Calculated properties

Tl₂YP₂S₇ (C2/c) | r2SCAN+rVV10 | splitting of the top two valence bands 0.00 eV
C₈H₆S₂ (P2₁/c) | r2SCAN+rVV10 | splitting of the top two valence bands 0.15 eV
BaSnAs₂ (I4̄2d) | r2SCAN+rVV10 | splitting of the top two valence bands 1.33 eV
ZnSe | r2SCAN | splitting of the top two valence bands 0.00 eV
Sr6Au2N3Cl (P-3m1) | r2SCAN | splitting of the top two valence bands 0.00 eV
RbNaZrBr6 (P-31c) | r2SCAN+rVV10 | splitting of the top two valence bands 0.00 eV
La₃O₂F₅ (Pnma) | r2SCAN | splitting of the top two valence bands 0.00 eV
Be(NO₃)₂·4H₂O (I4̄2d) | r2SCAN+rVV10 | splitting of the top two valence bands 0.00 eV
HfFeIrAl (F4̄3m) | r2SCAN | splitting of the top two valence bands 0.00 eV
Rb₂BaO₂ (P3̄m1) | r2SCAN+rVV10 | splitting of the top two valence bands 0.07 eV
LiMg₂ScS₄ (P2/m) | r2SCAN | splitting of the top two valence bands 0.00 eV
C2H5ClN4 (P21/c) | r2SCAN+rVV10 | splitting of the top two valence bands 0.00 eV
KTlCuCl₃ (Cmcm) | r2SCAN+rVV10 | splitting of the top two valence bands 0.07 eV
Ag₁₀Si₄O₁₃ (P1̄) | r2SCAN | splitting of the top two valence bands 0.01 eV
CsGaCl3 (P-1) | r2SCAN+rVV10 | splitting of the top two valence bands 0.96 eV
C₇H₇BN₂O (P2₁/c) | r2SCAN+rVV10 | splitting of the top two valence bands 0.00 eV